{"formula": "normal spinel manganese gallate", "xc": "r2SCAN+U", "site magnetic moment (max.) [μB]": 4.05, "saturation magnetization [T]": 0.00, "E(lowest non-FM order) − E(FM) [meV per magnetic atom]": -24, "measured": "ordered moment = 3.6 μB (spinel, for Mn, Mn2+ on tetrahedral A sites, neutron diffraction)"}
{"formula": "A15 niobium-germanium", "xc": "DFT (r2SCAN)", "remark": "the magnetic order is undecided", "site magnetic moment (max.) [μB]": 0.09, "saturation magnetization [T]": 0.08, "absolute spin polarisation at the Fermi level [%]": 8, "E(lowest non-FM order) − E(FM) [meV per magnetic atom]": 1}
{"formula": "Sc6CoSb2", "sg": "P-62m", "xc": "r2SCAN+rVV10", "site magnetic moment (max.) [μB]": 1.06, "saturation magnetization [T]": 0.20, "absolute spin polarisation at the Fermi level [%]": 39, "E(lowest non-FM order) − E(FM) [meV per magnetic atom]": 64}
{"formula": "CaLaFeTaO6", "sg": "Pc, no. 7", "xc": "DFT (r2SCAN)", "site magnetic moment (max.) [μB]": 3.41, "saturation magnetization [T]": 0.00, "E(lowest non-FM order) − E(FM) [meV per magnetic atom]": -6}
{"formula": "hedenbergite (CaFeSi2O6)", "xc": "r2SCAN+U", "site magnetic moment (max.) [μB]": 3.48, "saturation magnetization [T]": 0.00, "E(lowest non-FM order) − E(FM) [meV per magnetic atom]": -2}
{"formula": "GdTa4O12", "sg": "Pm, no. 6", "xc": "DFT (r2SCAN)", "remark": "the magnetic order is undecided", "site magnetic moment (max.) [μB]": 6.87, "saturation magnetization [T]": 0.40, "E(lowest non-FM order) − E(FM) [meV per magnetic atom]": 0.0}
{"formula": "Na2HgF6", "sg": "Pnnm", "xc": "DFT (r2SCAN)", "site magnetic moment (max.) [μB]": 0.59, "saturation magnetization [T]": 0.18, "E(lowest non-FM order) − E(FM) [meV per magnetic atom]": 2}
{"formula": "MnNi7As2", "sg": "I4/mmm, no. 139", "xc": "DFT (r2SCAN)", "site magnetic moment (max.) [μB]": 3.67, "saturation magnetization [T]": 0.00, "absolute spin polarisation at the Fermi level [%]": 0.00, "E(lowest non-FM order) − E(FM) [meV per magnetic atom]": -8}
{"formula": "Ba2CuUO6", "sg": "I4/m, no. 87", "xc": "DFT (r2SCAN)", "site magnetic moment (max.) [μB]": 0.64, "saturation magnetization [T]": 0.00, "E(lowest non-FM order) − E(FM) [meV per magnetic atom]": -2}
{"formula": "AuCu3-type PuPd3", "sg": "Pm-3m, no. 221", "xc": "DFT (r2SCAN)", "site magnetic moment (max.) [μB]": 4.62, "saturation magnetization [T]": 0.00, "absolute spin polarisation at the Fermi level [%]": 0.00, "E(lowest non-FM order) − E(FM) [meV per magnetic atom]": -43, "measured": "ordered moment = 0.8 μB (for Pu)"}
{"formula": "copper monofluorophosphate", "sg": "P-1, no. 2", "xc": "r2SCAN+U", "site magnetic moment (max.) [μB]": 0.77, "saturation magnetization [T]": 0.00, "E(lowest non-FM order) − E(FM) [meV per magnetic atom]": -5}
{"formula": "VCrAs2", "sg": "Pmc2_1, no. 26", "xc": "DFT (r2SCAN)", "site magnetic moment (max.) [μB]": 2.81, "saturation magnetization [T]": 0.00, "absolute spin polarisation at the Fermi level [%]": 0.00, "E(lowest non-FM order) − E(FM) [meV per magnetic atom]": -74}